| crystal | space group | case | theory | N(E) within ~0.4 eV of EF [states/eV per atom] |
|---|---|---|---|---|
| Hf4AlC3 | P63/mmc | substitutional N on the C site (site 1 of 2), 16.7% N doping | GGA-PBEsol | 0.289 |